DFT (r2SCAN) gives Nb2Ti2B3 (R-3m) a density of 5.702 g/cm³, a mean distance to the nearest neighbour of 2.240 Å, a lattice constant a of 3.249 Å and a mean distance from the B site to its 6 nearest neighbours of 2.262 Å.

DFT (r2SCAN) predicts that ZrZnCu2Se4 (Ama2) has a density of 5.821 g/cm³, a mean distance to the nearest neighbour of 2.425 Å, a lattice constant a of 7.965 Å, a lattice constant b of 8.922 Å and a lattice constant c of 9.629 Å.

DFT-PBEsol gives AlLiMg2Se4 (I-42m) a density of 3.361 g/cm³, a mean distance to the nearest neighbour of 2.460 Å, a lattice constant a of 5.912 Å, a lattice constant c of 11.26 Å and a mean distance from the Li site to its 4 nearest neighbours of 2.559 Å.

rVV10 gives C6H8N2O2Se (P21/c) a density of 1.937 g/cm³, a mean distance to the nearest neighbour of 1.191 Å, a lattice constant a of 7.771 Å, a lattice constant b of 12.81 Å, a lattice constant c of 7.781 Å and a β of the conventional cell of 104.1 °.

DFT-PBEsol gives AlCd2AuTe4 (I-42m) a density of 6.264 g/cm³, a mean distance to the nearest neighbour of 2.694 Å, a lattice constant a of 6.341 Å, a lattice constant c of 12.65 Å and a mean distance from the Au site to its 4 nearest neighbours of 2.726 Å.

DFT-PBEsol gives ScAg2NaCl6 (R3) a density of 3.561 g/cm³, a mean distance to the nearest neighbour of 2.533 Å, a lattice constant a of 6.677 Å, a lattice constant c of 17.99 Å and a mean distance from the Sc site to its 6 nearest neighbours of 2.485 Å.

DFT (r2SCAN) predicts that TaV2Ge6 (C222) has a density of 8.833 g/cm³, a mean distance to the nearest neighbour of 2.591 Å, a lattice constant a of 4.871 Å, a lattice constant b of 8.377 Å, a lattice constant c of 6.622 Å and a mean distance from the V site to its 10 nearest neighbours of 2.720 Å.

DFT (r2SCAN) predicts that Zn3Mg2Se3Te2 (R3m) has a density of 4.606 g/cm³, a mean distance to the nearest neighbour of 2.552 Å, a lattice constant a of 4.213 Å, a lattice constant c of 51.86 Å and a mean distance from the Mg site to its 4 nearest neighbours of 2.619 Å.